First-principles data

tetragonal ordered Cd₀.₂Hg₀.₄Zn₀.₄Se (I-4m2, no. 119) was studied in Stillinger-Weber (force field), where its lowest Γ-point phonon frequency excluding acoustic modes (imaginary reported as negative) equals 40.36 cm^-1.
Within EAM (force field), tetragonal Cu₃Ag (I4/mmm, no. 139) is found to have a lowest Γ-point phonon frequency excluding acoustic modes (imaginary reported as negative) of 127.8 cm^-1.
tetragonal V₃Al (P4/mmm, no. 123) (-0.8% (100) biaxial strain) was studied in DFT-HSE06, where its lowest Γ-point phonon frequency excluding acoustic modes (imaginary reported as negative) equals 171.2 cm^-1.
Within DFT-HSE06, monoclinic BiO₂ (bismuth tetroxide) (C2/c, no. 15) (uniaxially strained by -1.6% along [100]) is found to have a lowest Γ-point phonon frequency excluding acoustic modes (imaginary reported as negative) of 60.59 cm^-1.
Within DFT-r2SCAN, rhombohedral ZnHfO₃ (R3c, no. 161) is found to have a lowest Γ-point phonon frequency excluding acoustic modes (imaginary reported as negative) of 80.45 cm^-1, a direction-averaged optical dielectric constant of 4.383, a long-wavelength refractive index n∞ averaged over polarisation directions of 2.094 and a birefringence n∥ − n⊥ relative to the optic axis of -0.031.
Within EAM (force field), monoclinic TiTa₄Mo (C2/m, no. 12) is found to have a lowest Γ-point phonon frequency excluding acoustic modes (imaginary reported as negative) of 80.55 cm^-1.
MgCd2ZnSO3 (Pm) (+0.8% uniaxial strain along [010]) was studied in DFT-PBEsol, where its lowest Γ-point phonon frequency excluding acoustic modes (imaginary reported as negative) equals 61.26 cm^-1.
rhombohedral Co₂NiGe₂ (R3m, no. 160) (at p = 4 GPa) was studied in MACE-MPA-0 (machine-learned potential), where its lowest Γ-point phonon frequency excluding acoustic modes (imaginary reported as negative) equals 130.6 cm^-1.
YInCO (R-3m) was studied in DFT-PBEsol, where its lowest Γ-point phonon frequency excluding acoustic modes (imaginary reported as negative) equals 64.20 cm^-1.
Within PET-MAD-S 1.6 (machine-learned potential), tetragonal ZrTiSi (P4/nmm, no. 129) is found to have a lowest Γ-point phonon frequency excluding acoustic modes (imaginary reported as negative) of 125.1 cm^-1.
Within PET-OMat-S (machine-learned potential), hexagonal TiCoGe (P-62m, no. 189) (+3.6% biaxial strain in (0001), no Poisson relaxation) is found to have a lowest Γ-point phonon frequency excluding acoustic modes (imaginary reported as negative) of -33.31 cm^-1.
cubic CrMn₂Ni (Fm-3m, no. 225) (+1.2% (001) biaxial strain) was studied in DFT-r2SCAN, where its lowest Γ-point phonon frequency excluding acoustic modes (imaginary reported as negative) equals 148.3 cm^-1.
tetragonal FePd₂Rh (I-4m2, no. 119) (at p = 4 GPa) was studied in DFT-PBEsol, where its lowest Γ-point phonon frequency excluding acoustic modes (imaginary reported as negative) equals 144.5 cm^-1.
tetragonal AgCuZnSiS₄ (I-4, no. 82) was studied in DFT-PBEsol, where its lowest Γ-point phonon frequency excluding acoustic modes (imaginary reported as negative) equals 61.34 cm^-1.
TiZrSeTe3 (P3m1) was studied in r²SCAN+rVV10, where its lowest Γ-point phonon frequency excluding acoustic modes (imaginary reported as negative) equals 18.44 cm^-1.
Within MACE-MPA-0 (machine-learned potential), Ca2PF (Pmmn) (+1% biaxial strain in the (001) plane) is found to have a lowest Γ-point phonon frequency excluding acoustic modes (imaginary reported as negative) of 88.84 cm^-1.
Within MACE-MPA-0 (machine-learned potential), tetragonal CaCd₄Zn₂ (I4/mmm, no. 139) is found to have a lowest Γ-point phonon frequency excluding acoustic modes (imaginary reported as negative) of 25.70 cm^-1.
Within PET-OMAD-S (machine-learned potential), rhombohedral ordered Ga₀.₇₅Al₀.₂₅P₀.₂₅As₀.₇₅ (R3m, no. 160) (-1.2% (11-20) biaxial strain) is found to have a lowest Γ-point phonon frequency excluding acoustic modes (imaginary reported as negative) of 44.60 cm^-1.
β-barium hexafluorozirconate (+3% (001) biaxial strain) was studied in DFT-HSE06, where its lowest Γ-point phonon frequency excluding acoustic modes (imaginary reported as negative) equals 10.98 cm^-1.
Within SevenNet-0 (machine-learned potential), tetragonal HfTiZrPd (P4mm, no. 99) is found to have a lowest Γ-point phonon frequency excluding acoustic modes (imaginary reported as negative) of 64.87 cm^-1.
CdZnSSe (P3m1) (-1.6% biaxial strain in the (0001) plane) was studied in DFT-HSE06, where its lowest Γ-point phonon frequency excluding acoustic modes (imaginary reported as negative) equals 26.80 cm^-1.
trigonal ScAlWO₆ (P-31c, no. 163) was studied in DFT-HSE06, where its lowest Γ-point phonon frequency excluding acoustic modes (imaginary reported as negative) equals 36.47 cm^-1.
Within DFT-HSE06, orthorhombic Rb₂Cu₂HfS₄ (C222, no. 21) (uniaxially strained by +3% along [001]) is found to have a lowest Γ-point phonon frequency excluding acoustic modes (imaginary reported as negative) of 41.75 cm^-1.
Within HISS, LaHfCu2 (P4/mmm) is found to have a lowest Γ-point phonon frequency excluding acoustic modes (imaginary reported as negative) of 65.89 cm^-1.